DFT results

Calculations on a pair made of a fluorine interstitial and zinc-site lithium in monoclinic IGZO (P2/m) (ordered cation arrangement, net magnetization 4 μB (q = +2), 3 μB (q = +1)) with HSE06 hybrid DFT (remark: the same atoms are lower as another defect; the carrier changes its orbital on the way; such barriers missed their lab check, and real ones can be far lower) yield a classical h⁺ capture barrier (CCD curve crossing, q_initial = +1) of 0.21 eV. With r2SCAN meta-GGA, we obtain for aluminum-site chromium in aluminum nitride (spin magnetic moments of 3 and 4 μB in charge states 0 and -1, respectively) (remark: from an extrapolated curve; such barriers missed their lab check, and real ones can be far lower) a classical h⁺ capture barrier (CCD curve crossing, q_initial = -1) of 2.09 eV. With transition-state theory on r2SCAN+rVV10, we obtain for the reaction Ge-Se + CH3OH → Ge-OCH3 + H-Se of one molecule with one Ge-Se bond in amorphous phase of GeSe (at one 2.58 Å bond picked as typical, with the attacked Ge bonded to 2 Se and 1 Ge, and the leaving Se to 3 Ge at angles of 92° and 93° to the bond) (remark: not checked against measurements; a learned potential made the glass; other bonds change too; may be several orders of magnitude too high; no tunnelling or back reaction) a log10 of the rate constant in s⁻¹ from the pre-reaction complex at 25 °C of -18.5. With harmonic transition-state theory on optB88-vdW//rev-vdW-DF2, we obtain for the reaction Ni(acac)2* + H* → Ni(acac)* + Hacac* on Al/Ni-terminated NiAl(110) precovered with 11.0 H per nm² (1.64 nm² cell, Hacac: acetylacetone (enol), acac: acetylacetonate) (remark: the same calculation in rev-vdW-DF2 missed its lab check on clean surfaces' barriers; a lower path, on which other bonds change too, may exist; only an estimate, as no saddle converged; may be too fast, as any rise to the separated fragments isn't counted) a common logarithm of the rate constant of the forward reaction in s⁻¹ per site, at 200 °C and unit coverages of 3.6, a common logarithm of the rate constant of the forward reaction in s⁻¹ per site, at 300 °C and unit coverages of 5.5 and a common logarithm of the rate constant of the forward reaction in s⁻¹ per site, at 400 °C and unit coverages of 6.8. With r2SCAN+rVV10, we obtain for initially bare rutile GeO2(110), after replacing 0.9 O per nm² by 2 Br each (1.07 nm² cell) (remark: from a provisional projection; sensitive to the slab's thickness) a back-bond strength as mean ICOHP before modification, Ge–O bonds that stay intact at surface Ge bonding to 1 added Br of -5.55 eV and a back-bond strength as mean ICOHP after modification, intact Ge–O bonds of surface Ge bonded to 1 added Br of -5.49 eV. With optB88-vdW//rev-vdW-DF2, we obtain for SiHCl₃* dissociation to SiCl₃* and H* on N(CH₃)₂-precovered (3.7 nm⁻²), Si-terminated C54-TiSi₂(111) (1.36 nm² surface supercell) (remark: the same calculation in rev-vdW-DF2 missed its lab check on clean surfaces' barriers; the barrier may be too high, as the path starts above the reactants' lowest state; the layer rearranges into a higher form than its reference, and a lower one may exist; DFT didn't follow the whole path) an ETS − EIS, with the adsorbed reactant as initial state of 1.03 eV and an ETS relative to the gas-phase reactant of 0.50 eV. Calculations on Cl added to a Si dangling bond backed by two C and one N, near the interface between nitrided SiO₂ and the (11-20) face of 4H-SiC (interface 1, 0.7 Å inside the 4H-SiC) with HSE06 hybrid DFT (remark: one site in one model; shallow levels aren't counted; a lower structure may be missing; includes a wider rearrangement of the stack) yield a stable charge state q for all Fermi levels in the 4H-SiC gap of 0.00 e. With LC-ωPBE-D3(BJ)/SMD//B3LYP-D4, we obtain for the reaction of the SiGe model cluster GeH(SiH₃)(OH)-SiH₃ with HF₂⁻ and NH₄⁺ in water that breaks the Ge–Si bond (direct mechanism with no adduct intermediate, 3 additional explicit waters, preformed etchant complex at 1 mol/L) (remark: this method missed its lab check; ωB97M-V's barriers for Ge and SiGe are far above those from measured etch rates) a Δ‡G at 25 °C (greatest increase from the reactants or any preceding local minimum) of 151.0 kJ mol⁻¹ and a log10 of the Eyring rate constant per bond (s⁻¹) at 25 °C and 1 M preassociated etchant of -13.7. Calculations on the reaction Si3H8* → SiH3SiH2SiH2* + H* on Si-terminated NbSi2(10-12) precovered with 6.5 Br per nm² (1.53 nm² cell) with harmonic transition-state theory on rev-vdW-DF2 (remark: this method missed its lab check on clean surfaces' barriers; the surface itself rearranges; an adsorbed state may be short-lived; the layer rearranges into a higher form than its reference, and a lower one may exist; the barrier may be far too high, as the top wasn't joined to the reactant; getting through the layer probably has a higher barrier; no saddle, as the path falls straight to the products) yield a 200 °C forward rate constant, log10(k/s⁻¹) of 7.8, a 300 °C forward rate constant, log10(k/s⁻¹) of 8.4, a 400 °C forward rate constant, log10(k/s⁻¹) of 8.8 and a log10(k_rev/s⁻¹) at 300 °C, per site at unit coverages of 8.8. With rev-vdW-DF2, we obtain for SiHCl₃(ads) → SiHCl₂(ads) + Cl(ads) on tetragonal WSi₂(112) (Si termination, Cl precoverage 8.0 nm⁻²) (1.24 nm² surface supercell) (remark: this method missed its lab check on clean surfaces' barriers; the surface itself rearranges; the layer rearranges into a lower form than its reference; the layer has a lower arrangement that the search missed; counts from the reactant's rearranged layer; the top may be too high, as its layer is in a higher form than the reactant's; may include a further rebuilding of the surface) an ETS − EIS, with the adsorbed reactant as initial state of 3.68 eV. Calculations on the reaction Sn* + 4 F* + 4 SiH4(g) → Sn vacancy + SnH4(g) + 4 SiH3F(g) at a top Sn atom (originally bonded to 5 O and 1 F) on fluorinated (110) face of rutile-phase SnO₂ carrying 9.3 fluorine atoms per square nanometer (surface unit cell of 1.29 nm²) with RPBE//r2SCAN+rVV10 (remark: r2SCAN+rVV10 missed its lab check on which materials etch; sensitive to the slab's thickness; the last uptake includes an O atom's return to its site) yield an overall reaction energy, normalized per atom removed of -0.03 eV. Calculations on the reaction Si(CH3)2(OCH(CH2N(CH3)2)(CH3))* → Si(CH3)(OCH(CH2N(CH3)2)(CH3))* + CH3* on Ni(111) with r2SCAN+rVV10//rev-vdW-DF2 (remark: not checked against measurements) yield a ΔrE for separately adsorbed species of 0.02 eV.